Calculated properties

When cyclo[C(CHCH)CHCHCHCH]* + O* → cyclo[C(CHCH)CCHCHCH]* + OH* on Ir(211) is calculated with harmonic transition-state theory on optB88-vdW//rev-vdW-DF2 (remark: the same calculation in rev-vdW-DF2 missed its lab check on barriers), the log10 of the forward rate constant in site⁻¹ s⁻¹ at 200 °C and unit coverages is -5.7, the log10 of the forward rate constant in site⁻¹ s⁻¹ at 300 °C and unit coverages is -2.3, the log10 of the forward rate constant in site⁻¹ s⁻¹ at 400 °C and unit coverages is 0.0 and the log10(k_rev/s⁻¹) at 300 °C, per site at unit coverages is -1.5.
We ran harmonic transition-state theory on r2SCAN+rVV10//rev-vdW-DF2 on the breakup of surface-bound CH3CC into adsorbed CH3C and a C adatom on the ruthenium/silicon-terminated (110) face of RuSi with the CsCl crystal structure (remark: the same calculation in rev-vdW-DF2 missed its lab check on barriers; a much lower path may exist) and found that its log10 of the forward rate coefficient in s⁻¹ at 200 °C is -4.0, its log10 of the forward rate coefficient in s⁻¹ at 300 °C is -1.1, its log10 of the forward rate coefficient in s⁻¹ at 400 °C is 0.9 and its log10(k_rev/s⁻¹) at 300 °C, per site at unit coverages is 3.8.